Computed values

[r2SCAN] Nb2PtAu2 [No. 71]: mean Bader charge (Nb) = 1.17 e, mean Bader charge (Pt) = -1.15 e, mean Bader charge (Au) = -0.59 e
[r2SCAN+rVV10 shifted to the HSE06 gap] FrAsS3 [No. 71]: refractive index at 589 nm (along a) = 2.30, refractive index at 589 nm (along b) = 2.07, refractive index at 589 nm (along c) = 2.30